Simulation summary

Task: estimate the DFT (PBEsol) result for In2AlAs2Sb (space group P3m1).
Answer: bulk modulus B 54 GPa

As measured, LaP (Fm-3m) has a bulk modulus of 67 GPa.
Task: estimate the PET-OMat-S (machine-learned potential) result for rock-salt LaP (space group Fm-3m).
Answer: bulk modulus B 69 GPa

Q: What does SevenNet-l3i5 (machine-learned potential) give for Y2GeSiO7 (space group Cm)?
A: The bulk modulus B is 129 GPa.

Q: What does GFN1-xTB (tight binding) give for Sn2Si3Ge5 (space group R3m)?
A: The bulk modulus B is 68 GPa.

Task: estimate the DFT (PBE) result for In2YAlN4 (space group Cm).
Answer: bulk modulus B 128 GPa

Q: What does DFT (PBE) give for CsCl-type RuSi?
A: The bulk modulus B is 255 GPa.

Q: What does PET-OMAD-S (machine-learned potential) give for In3Ga4Sb2As5 (space group R3m)?
A: The bulk modulus B is 52 GPa.

Task: estimate the PET-OMAD-S (machine-learned potential) result for In3As2Sb (space group Cm) (Cm chemical order, 50% hetero-pairs).
Answer: bulk modulus B 48 GPa

As measured, HfC (Fm-3m) has a bulk modulus of 241 GPa (298 K).
Q: What does DFT (PBEsol) give for rock-salt HfC?
A: The bulk modulus B is 255 GPa.

Q: What does PET-OMat-S (machine-learned potential) give for Ca3Ag3PSb2 (space group P-6) (at the lattice parameters of Ca3Ag3PAs2)?
A: The bulk modulus B is 85 GPa.

Q: What does PET-OMat-S (machine-learned potential) give for Ir4GeSi3 (space group R3)?
A: The bulk modulus B is 227 GPa.

Task: estimate the DFT (PBE) result for Zn2SSe (space group P-4m2).
Answer: bulk modulus B 64 GPa